Simulation summary

Boltzmann equation in PET-MAD, on a structure that the potential relaxed and DFT didn't predicts that Ba2Sn3O8 (space group R-3m) (temperature: 300) has a mean lattice thermal conductivity κL at 300 K (BTE, machine learning potential) of 8.24 W m-1 K-1, a lattice thermal conductivity along the most conductive direction at 300 K from the Boltzmann transport equation with a machine-learned potential of 9.13 W m-1 K-1, a lattice thermal conductivity along the least conductive direction at 300 K (BTE, machine-learned potential) of 6.46 W m-1 K-1, a max-to-min anisotropy ratio of the phonon thermal conductivity at 300 K from BTE calculations with a machine-learned force field of 1.41, an average isotopically pure lattice thermal conductivity at 300 K (BTE, machine-learning potential) of 8.32 W m-1 K-1 and a mean relative phonon linewidth at 300 K (BTE, machine-learning potential) of 1.40 %.
Boltzmann equation in PET-MAD, on a structure that the potential relaxed and DFT didn't gives the cesium copper gold phosphide Cs₃Cu₂AuP₂ (space group C2/m, No. 12) (temperature: 300) a mean lattice thermal conductivity κL at 300 K (BTE, machine learning potential) of 0.51 W m-1 K-1, a lattice thermal conductivity along the most conductive direction at 300 K from the Boltzmann transport equation with a machine-learned potential of 0.56 W m-1 K-1, a lattice thermal conductivity along the least conductive direction at 300 K (BTE, machine-learned potential) of 0.47 W m-1 K-1, a max-to-min anisotropy ratio of the phonon thermal conductivity at 300 K from BTE calculations with a machine-learned force field of 1.19, an average isotopically pure lattice thermal conductivity at 300 K (BTE, machine-learning potential) of 0.51 W m-1 K-1 and a mean relative phonon linewidth at 300 K (BTE, machine-learning potential) of 7.10 %.
Experiment gives V2O5 (Pmmn) a thermal conductivity of 4.4 W/(m K) (298 K). Boltzmann equation in PET-MAD, on a structure that the potential relaxed and DFT didn't predicts that vanadium pentoxide (space group P2₁/m, No. 11) (temperature: 300) has a mean lattice thermal conductivity κL at 300 K (BTE, machine learning potential) of 4.36 W m-1 K-1, a lattice thermal conductivity along the most conductive direction at 300 K from the Boltzmann transport equation with a machine-learned potential of 7.44 W m-1 K-1, an average isotopically pure lattice thermal conductivity at 300 K (BTE, machine-learning potential) of 4.37 W m-1 K-1, a mean relative phonon linewidth at 300 K (BTE, machine-learning potential) of 3.50 %, an off-diagonal fraction κOD/κL at 300 K (phonon Boltzmann transport, MLFF) of 12.00 % and a 4-phonon scattering normalised by total scattering for heat-transporting modes at 300 K (phonon Boltzmann equation, MLFF) of 7.0 %.
Boltzmann equation in PET-MAD, on a structure that the potential relaxed and DFT didn't predicts that Bi1 Ni1 Rh3 Te3 Y4 (space group R3m, No. 160) (temperature: 300) has a mean lattice thermal conductivity κL at 300 K (BTE, machine learning potential) of 1.99 W m-1 K-1, a lattice thermal conductivity along the most conductive direction at 300 K from the Boltzmann transport equation with a machine-learned potential of 2.22 W m-1 K-1, a lattice thermal conductivity along the least conductive direction at 300 K (BTE, machine-learned potential) of 1.87 W m-1 K-1, a max-to-min anisotropy ratio of the phonon thermal conductivity at 300 K from BTE calculations with a machine-learned force field of 1.18, an average isotopically pure lattice thermal conductivity at 300 K (BTE, machine-learning potential) of 1.99 W m-1 K-1 and a mean relative phonon linewidth at 300 K (BTE, machine-learning potential) of 1.67 %.
Boltzmann equation in PET-MAD, on a structure that the potential relaxed and DFT didn't gives Al3 Cl1 Ge3 O12 Tl4 (space group P4̄3n, No. 218) (temperature: 300) a mean lattice thermal conductivity κL at 300 K (BTE, machine learning potential) of 0.99 W m-1 K-1, a lattice thermal conductivity along the most conductive direction at 300 K from the Boltzmann transport equation with a machine-learned potential of 0.99 W m-1 K-1, a lattice thermal conductivity along the least conductive direction at 300 K (BTE, machine-learned potential) of 0.99 W m-1 K-1, a max-to-min anisotropy ratio of the phonon thermal conductivity at 300 K from BTE calculations with a machine-learned force field of 1.00, an average isotopically pure lattice thermal conductivity at 300 K (BTE, machine-learning potential) of 0.99 W m-1 K-1 and a mean relative phonon linewidth at 300 K (BTE, machine-learning potential) of 4.95 %.
Boltzmann equation in PET-OMat, on a structure that the potential relaxed and DFT didn't predicts that NaVO2 (space group R-3m) (temperature: 300) has a mean lattice thermal conductivity κL at 300 K (BTE, machine learning potential) of 9.83 W m-1 K-1, a lattice thermal conductivity along the most conductive direction at 300 K from the Boltzmann transport equation with a machine-learned potential of 11.79 W m-1 K-1, a lattice thermal conductivity along the least conductive direction at 300 K (BTE, machine-learned potential) of 5.89 W m-1 K-1, a max-to-min anisotropy ratio of the phonon thermal conductivity at 300 K from BTE calculations with a machine-learned force field of 2.00, an average isotopically pure lattice thermal conductivity at 300 K (BTE, machine-learning potential) of 9.83 W m-1 K-1 and a mean relative phonon linewidth at 300 K (BTE, machine-learning potential) of 2.39 %.
Boltzmann equation in PET-MAD, on a structure that the potential relaxed and DFT didn't gives the rubidium aluminum tin phosphide RbAl₃SnP₄ (space group P3m1, No. 156) (temperature: 300) a mean lattice thermal conductivity κL at 300 K (BTE, machine learning potential) of 8.75 W m-1 K-1, a lattice thermal conductivity along the most conductive direction at 300 K from the Boltzmann transport equation with a machine-learned potential of 11.87 W m-1 K-1, a lattice thermal conductivity along the least conductive direction at 300 K (BTE, machine-learned potential) of 2.52 W m-1 K-1, a max-to-min anisotropy ratio of the phonon thermal conductivity at 300 K from BTE calculations with a machine-learned force field of 4.72, an average isotopically pure lattice thermal conductivity at 300 K (BTE, machine-learning potential) of 8.93 W m-1 K-1 and a mean relative phonon linewidth at 300 K (BTE, machine-learning potential) of 0.67 %.
Boltzmann equation in PET-OMat, on a structure that the potential relaxed and DFT didn't predicts that Al2 Ge1 Ni1 O6 (space group R3, No. 146) (temperature: 300) has a mean lattice thermal conductivity κL at 300 K (BTE, machine learning potential) of 13.78 W m-1 K-1, a lattice thermal conductivity along the most conductive direction at 300 K from the Boltzmann transport equation with a machine-learned potential of 14.14 W m-1 K-1, a lattice thermal conductivity along the least conductive direction at 300 K (BTE, machine-learned potential) of 13.05 W m-1 K-1, a max-to-min anisotropy ratio of the phonon thermal conductivity at 300 K from BTE calculations with a machine-learned force field of 1.08, an average isotopically pure lattice thermal conductivity at 300 K (BTE, machine-learning potential) of 14.03 W m-1 K-1 and a mean relative phonon linewidth at 300 K (BTE, machine-learning potential) of 1.24 %.
Boltzmann equation in PET-MAD, on a structure that the potential relaxed and DFT didn't predicts that Ag1 Cd1 Li1 Se2 Sn1 Te2 (space group C2, No. 5) (temperature: 300) has a mean lattice thermal conductivity κL at 300 K (BTE, machine learning potential) of 1.34 W m-1 K-1, a lattice thermal conductivity along the most conductive direction at 300 K from the Boltzmann transport equation with a machine-learned potential of 1.48 W m-1 K-1, a lattice thermal conductivity along the least conductive direction at 300 K (BTE, machine-learned potential) of 1.21 W m-1 K-1, a max-to-min anisotropy ratio of the phonon thermal conductivity at 300 K from BTE calculations with a machine-learned force field of 1.22, an average isotopically pure lattice thermal conductivity at 300 K (BTE, machine-learning potential) of 1.35 W m-1 K-1 and a mean relative phonon linewidth at 300 K (BTE, machine-learning potential) of 3.96 %.
Boltzmann equation in PET-MAD, on a structure that the potential relaxed and DFT didn't predicts that Bi4CuSnIr7Te2Se9 (space group P1) (temperature: 300) has a mean lattice thermal conductivity κL at 300 K (BTE, machine learning potential) of 2.71 W m-1 K-1, a lattice thermal conductivity along the most conductive direction at 300 K from the Boltzmann transport equation with a machine-learned potential of 2.98 W m-1 K-1, a lattice thermal conductivity along the least conductive direction at 300 K (BTE, machine-learned potential) of 2.44 W m-1 K-1, a max-to-min anisotropy ratio of the phonon thermal conductivity at 300 K from BTE calculations with a machine-learned force field of 1.22, an average isotopically pure lattice thermal conductivity at 300 K (BTE, machine-learning potential) of 2.73 W m-1 K-1 and a mean relative phonon linewidth at 300 K (BTE, machine-learning potential) of 1.53 %.
Boltzmann equation in PET-MAD, on a structure that the potential relaxed and DFT didn't predicts that Al1 As1 Ba3 O8 Sr1 (space group Pc, No. 7) (temperature: 300) has a mean lattice thermal conductivity κL at 300 K (BTE, machine learning potential) of 0.97 W m-1 K-1, a lattice thermal conductivity along the most conductive direction at 300 K from the Boltzmann transport equation with a machine-learned potential of 1.14 W m-1 K-1, a lattice thermal conductivity along the least conductive direction at 300 K (BTE, machine-learned potential) of 0.79 W m-1 K-1, a max-to-min anisotropy ratio of the phonon thermal conductivity at 300 K from BTE calculations with a machine-learned force field of 1.45, an average isotopically pure lattice thermal conductivity at 300 K (BTE, machine-learning potential) of 0.97 W m-1 K-1 and a mean relative phonon linewidth at 300 K (BTE, machine-learning potential) of 4.37 %.
Boltzmann equation in PET-MAD, on a structure that the potential relaxed and DFT didn't predicts that As1 Cd1 P1 (space group I2₁2₁2₁, No. 24) (temperature: 300) has a mean lattice thermal conductivity κL at 300 K (BTE, machine learning potential) of 3.61 W m-1 K-1, a lattice thermal conductivity along the most conductive direction at 300 K from the Boltzmann transport equation with a machine-learned potential of 4.86 W m-1 K-1, a lattice thermal conductivity along the least conductive direction at 300 K (BTE, machine-learned potential) of 2.75 W m-1 K-1, a max-to-min anisotropy ratio of the phonon thermal conductivity at 300 K from BTE calculations with a machine-learned force field of 1.77, an average isotopically pure lattice thermal conductivity at 300 K (BTE, machine-learning potential) of 3.64 W m-1 K-1 and a mean relative phonon linewidth at 300 K (BTE, machine-learning potential) of 1.61 %.